Computed values

## KInCr2F10 [Pmma]
PBE+U results
heat of formation: -2.89 eV per atom

## CaLaVO4 [Aem2]
PBE+U results
heat of formation: -3.26 eV per atom

## Os3Ga [Fm-3m]
PET-OMat-S (machine-learned potential) results
heat of formation: 0.45 eV per atom

## CrMnB8 [P2/m]
DFT-PBE results
heat of formation: -0.30 eV per atom

## HfZr2GeO8 [C222]
DFT (r2SCAN) results
heat of formation: -3.25 eV per atom

## CdZnSSe [Pmm2]
DFT-PBE results
heat of formation: -0.67 eV per atom

## Rb2NiO2 [I4/mmm]
DFT-PBEsol results
heat of formation: -1.14 eV per atom

## LiRh2Sn [Fm-3m]
RPBE results
heat of formation: -0.53 eV per atom

## WCoGe [P3112]
LAK results
heat of formation: 0.43 eV per atom

## InGaS2 [R3m]
PBEsol+D3(BJ) results
heat of formation: -0.65 eV per atom

## AgV3O2F6 [P21/c]
PBE+U results
heat of formation: -2.67 eV per atom

## Al2SeS, 2D form
PET-OMAD-S (machine-learned potential) results
heat of formation: -0.75 eV per atom

## Ga3PSb2 [P3m1]
DFT (LDA) results
heat of formation: -0.15 eV per atom

## AgAu2In3 [P3m1]
DFT (r2SCAN) results
remark: doubtful: it includes the strain energy of another functional's geometry
heat of formation: -0.03 eV per atom

## CuNa2SbI6 [P4/m]
PET-MAD-S 1.6 (machine-learned potential) results
heat of formation: -0.77 eV per atom

## Na3CuVO4 [Cmcm]
PBE+U results
heat of formation: -1.65 eV per atom